DFT results

a-HfO2 with 6.7 F/nm², reaction MoCl5 → MoCl4* + Cl* at a full inhibitor layer of butanethiol (bound by BuSH + F* → C4H9S* + HF; 4.2 per nm²), 1.19 nm² of surface per supercell
functional: rev-vdW-DF2//r²SCAN+rVV10
remark: not checked against measurements; one patch of a glass that a learned potential made; the slab has a lower form
ΔE, separated reactants → adsorbed products: -1.18 eV

pristine TiN(100), bis(cyclopentadienyl)nickel adsorbed, 1.16 nm² of surface per supercell
functional: r²SCAN+rVV10
remark: the adsorbed molecule has a nearly broken bond
change in the cell's dipole moment on adsorption (positive if its positive end points outward): -0.63 e Å
work function change upon adsorption: 0.95 eV
zero-point energy correction to the adsorption energy: -0.05 eV
harmonic ΔS of adsorption at 250 °C and 1 bar: -170 J/(mol K)

methylated amorphous SiO2 (a model of SiOCH), with 2.8 Si-CH3 and 1.4 OH per nm², carrying the product of O-H* + Mo(NMe2)4 → O-Mo(NMe2)3* + HNMe2, reaction Mo(NMe2)3* + H2 → MoH(NMe2)2* + HNMe2, lateral cell area 1.45 nm², under 10 Pa of gas
functional: transition-state theory on r²SCAN+rVV10
remark: not checked against measurements; a bond of the adsorbed molecule is much longer than in the gas; a structure isn't fully relaxed; one patch of a glass that a learned potential made; the reference surface isn't in its lowest form; the reference surface relaxed to a lower form; the slab may have a lower form
log10 of the site-normalized net reaction rate in s⁻¹ at 150 °C, with competing channels neglected: -9.5
log10 of the site-normalized net reaction rate in s⁻¹ at 250 °C, with competing channels neglected: -7.3
log10 of the site-normalized net reaction rate in s⁻¹ at 350 °C, with competing channels neglected: -5.8
log10 of the site-normalized net reaction rate in s⁻¹ at 450 °C, with competing channels neglected: -4.8